First-principles data

Q: What does DFT (PBEsol) give for a substitutional Mn impurity at the In site (MnIn) in zincblende InP (charge state -1, 5 unpaired electrons)?
A: The isotropic on-site force constant of Mn is 7.4 eV/Å².

Q: What does r2SCAN meta-GGA give for a substitutional Mn impurity at the Ge site (MnGe) in zincblende GeSi [F-43m] (ordered supercell, q = 0, 3 unpaired spins) (remark: rough, as its electronic state depends on the k-points)?
A: The Mn self-force constant along the softest principal axis is 8.4 eV/Å², the Mn self-force constant in the principal direction of intermediate stiffness is 8.4 eV/Å² and the largest eigenvalue of the on-site force-constant matrix of Mn is 11.4 eV/Å².

Q: What does HSE06 hybrid DFT give for a substitutional Mn impurity at the Mg site (MnMg) in MgO [Fm-3m] (neutral defect with 5 unpaired electrons)?
A: The isotropic on-site force constant of Mn is 12.1 eV/Å².

Q: What does r2SCAN meta-GGA give for Mn on Si's site in 4H-SiC [P63mc] (4H polytype, quasi-cubic (k) Si site, charge -2, 5 unpaired electrons)?
A: The Mn self-force constant along the softest principal axis is 14.6 eV/Å², the Mn self-force constant in the principal direction of intermediate stiffness is 14.6 eV/Å² and the largest eigenvalue of the on-site force-constant matrix of Mn is 15.7 eV/Å².